Computed values

According to r2SCAN+rVV10, Zn3In2S6 (space group P3m1) has a net magnetization of 0.00 μB per atom. According to PBE, MgTiWB6 (space group R3m) has a cell volume per atom of 8.7 Å³ per atom. At the PBE level, Ba2FeTiO6 (space group I4/mmm) shows a largest atomic magnetic moment of 2.77 Bohr magnetons, a net magnetization of 0.00 T and an energy gain of the FM state over the most stable alternative spin configuration of -20.7 meV per magnetic atom. At the r2SCAN+rVV10 level, NaCaCl3 (space group Imm2) shows a density of 2.14 g/cm^3 and an atomisation energy per atom of 3.97 eV atom⁻¹.